Computed values

Ge (Fd-3m) doped with 1.85 at.% substitutional Te (8.1×10²⁰ cm⁻³), regularly spaced neutral dopants, constrained to the pristine r2SCAN cell, no SO coupling, CBM assigned to the L point by LAK on r2SCAN geometries (remark: the same calculation in HSE06 missed its lab check; the sampled k-points may miss some valleys) => rise of the absorption edge (undoped host with as many electrons in jellium) 0.513 eV, optical effective mass (undoped host with as many electrons in jellium) 0.225 m_e, unscreened plasma energy (undoped host with as many electrons in jellium) 3.15 eV
cubic In2O3 (Ia-3) doped with 1.9×10²¹ cm⁻³ Ti (6.25% of the In sites), neutral dopant in a periodic supercell, site coordinated by 6 O, undoped r2SCAN lattice parameters, site symmetry 2, without SOC by TASK on r2SCAN geometries (remark: the same calculation in HSE06 missed its lab check; another form is close in energy, and other methods may prefer it; dopant states pin the Fermi level, so the carrier count is an estimate) => rise of the absorption edge (undoped host with as many electrons in rigid bands) 1.448 eV, optical effective mass (undoped host with as many electrons in rigid bands) 0.441 m_e, unscreened plasma energy (undoped host with as many electrons in rigid bands) 2.19 eV
H-substituted ZnO (P63mc, O-site dopant fraction 2.08%, dopant density 8.8×10²⁰ cm⁻³), regular array of uncharged dopant atoms, r2SCAN-optimized cell of the undoped host, site point group 3m, spin-orbit effects omitted by LAK on r2SCAN geometries (remark: the same calculation in HSE06 missed its lab check; another form is close in energy, and other methods may prefer it) => rise of the absorption edge (undoped host with as many electrons in rigid bands) 1.140 eV, optical effective mass (undoped host with as many electrons in rigid bands) 0.438 m_e, unscreened plasma energy (undoped host with as many electrons in rigid bands) 1.67 eV
ZnO (hexagonal, P63mc) with 6.25% Si occupancy on the Zn site (2.6×10²¹ cm⁻³), periodic neutral impurities, r2SCAN lattice of the undoped host, spin-orbit coupling neglected by LAK on r2SCAN geometries (remark: the same calculation in HSE06 missed its lab check) => rise of the absorption edge (undoped host with as many electrons in rigid bands) 2.721 eV, optical effective mass (undoped host with as many electrons in rigid bands) 0.697 m_e, unscreened plasma energy (undoped host with as many electrons in rigid bands) 3.24 eV
InAs (F-43m) with Sn on 6.25% of the In sites (1.1×10²¹ cm⁻³), periodic array of neutral dopants, at the undoped r2SCAN+rVV10 lattice, no spin-orbit coupling by TASK on r2SCAN geometries (remark: the same calculation in HSE06 missed its lab check) => rise of the absorption edge (undoped host with as many electrons in rigid bands) 1.528 eV, optical effective mass (undoped host with as many electrons in rigid bands) 0.272 m_e, unscreened plasma energy (undoped host with as many electrons in rigid bands) 2.37 eV
InAs (F-43m) with a substitutional magnesium concentration of 1.1×10²¹ cm⁻³ (6.25% of the indium sublattice), ordered neutral dopants, r2SCAN+rVV10 lattice parameters of the pristine host, spin-orbit coupling neglected by TASK on r2SCAN geometries (remark: the same calculation in HSE06 missed its lab check) => rise of the absorption edge (undoped host with as many holes in rigid bands) 0.574 eV, optical effective mass (undoped host with as many holes in rigid bands) 0.484 m_e, unscreened plasma energy (undoped host with as many holes in rigid bands) 1.78 eV
GaAs (F-43m) with a substitutional carbon concentration of 1.4×10²¹ cm⁻³ (6.25% of the arsenic sublattice), periodic neutral impurities, r2SCAN lattice of the undoped host, spin-orbit coupling neglected by LAK on r2SCAN geometries (remark: the same calculation in HSE06 missed its lab check) => rise of the absorption edge (undoped host with as many holes in rigid bands) 0.627 eV, optical effective mass (undoped host with as many holes in rigid bands) 0.453 m_e, unscreened plasma energy (undoped host with as many holes in rigid bands) 2.05 eV
S-doped InAs (F-43m, 5.6×10²⁰ cm⁻³, 3.12% of As sites substituted), ordered neutral dopants, r2SCAN+rVV10 lattice parameters of the pristine host, spin-orbit coupling neglected by DFT (r2SCAN) (remark: the same calculation in HSE06 missed its lab check; the sampled k-points may miss some valleys) => rise of the absorption edge (undoped host with as many electrons in jellium) 1.417 eV, optical effective mass (undoped host with as many electrons in jellium) 0.237 m_e, unscreened plasma energy (undoped host with as many electrons in jellium) 1.80 eV
S-doped InAs (F-43m, 6.6×10²⁰ cm⁻³, 3.7% of As sites substituted), ordered neutral dopants, r2SCAN+rVV10 lattice parameters of the pristine host, spin-orbit coupling neglected by TASK on r2SCAN geometries (remark: the same calculation in HSE06 missed its lab check; the sampled k-points may miss some valleys) => rise of the absorption edge (undoped host with as many electrons in jellium) 1.383 eV, optical effective mass (undoped host with as many electrons in jellium) 0.263 m_e, unscreened plasma energy (undoped host with as many electrons in jellium) 1.86 eV
Si-doped InP (F-43m, 7.3×10²⁰ cm⁻³, 3.7% of P sites substituted), ordered neutral dopants, r2SCAN+rVV10 lattice parameters of the pristine host, spin-orbit coupling neglected by HSE06 on r2SCAN geometries (remark: this method missed its lab check) => rise of the absorption edge (undoped host with as many holes in rigid bands) 0.382 eV, optical effective mass (undoped host with as many holes in rigid bands) 0.500 m_e, unscreened plasma energy (undoped host with as many holes in rigid bands) 1.42 eV
GaN (hexagonal, P63mc) with 6.25% O occupancy on the N site (2.7×10²¹ cm⁻³), periodic neutral impurities, r2SCAN lattice of the undoped host, spin-orbit coupling neglected by HSE06 on r2SCAN geometries (remark: this method missed its lab check) => rise of the absorption edge (undoped host with as many electrons in rigid bands) 2.235 eV, optical effective mass (undoped host with as many electrons in rigid bands) 0.613 m_e, unscreened plasma energy (undoped host with as many electrons in rigid bands) 2.49 eV
Cd-doped InAs (F-43m, 2.8×10²⁰ cm⁻³, 1.56% of In sites substituted), ordered neutral dopants, r2SCAN+rVV10 lattice parameters of the pristine host, spin-orbit coupling neglected by DFT (r2SCAN) (remark: the same calculation in HSE06 missed its lab check) => rise of the absorption edge 0.236 eV, optical effective mass of the holes 0.480 m_e, unscreened plasma energy 0.893 eV
Ge-doped GaAs (F-43m, 8.1×10²⁰ cm⁻³, 3.7% of As sites substituted), periodic neutral impurities, r2SCAN lattice of the undoped host, spin-orbit coupling neglected by TASK on r2SCAN geometries (remark: the same calculation in HSE06 missed its lab check) => rise of the absorption edge 0.362 eV, optical effective mass of the holes 0.402 m_e, unscreened plasma energy 1.67 eV
C-doped GaAs (F-43m, 3.4×10²⁰ cm⁻³, 1.56% of As sites substituted), periodic neutral impurities, r2SCAN lattice of the undoped host, spin-orbit coupling neglected by DFT (r2SCAN) (remark: the same calculation in HSE06 missed its lab check) => rise of the absorption edge (undoped host with as many holes in rigid bands) 0.284 eV, optical effective mass (undoped host with as many holes in rigid bands) 0.396 m_e, unscreened plasma energy (undoped host with as many holes in rigid bands) 1.09 eV
crystalline InGaZnO4 (R3m) at a substitutional Ce doping level of 1.4×10²¹/cm³ (Ga-site fraction 11.1%), Ga/Zn layer-ordered crystal, periodic neutral dopants, pristine r2SCAN cell, no SOC by DFT (r2SCAN) (remark: the same calculation in HSE06 missed its lab check; dopant states pin the Fermi level, so the carrier count is an estimate) => rise of the absorption edge (undoped host with as many electrons in rigid bands) 0.667 eV, optical effective mass (undoped host with as many electrons in rigid bands) 0.331 m_e, unscreened plasma energy (undoped host with as many electrons in rigid bands) 1.21 eV
Sn-doped InP (F-43m, 6.1×10²⁰ cm⁻³, 3.12% of In sites substituted), ordered neutral dopants, r2SCAN+rVV10 lattice parameters of the pristine host, spin-orbit coupling neglected by DFT (r2SCAN) (remark: the same calculation in HSE06 missed its lab check) => rise of the absorption edge (undoped host with as many electrons in rigid bands) 0.995 eV, optical effective mass (undoped host with as many electrons in rigid bands) 0.271 m_e, unscreened plasma energy (undoped host with as many electrons in rigid bands) 1.77 eV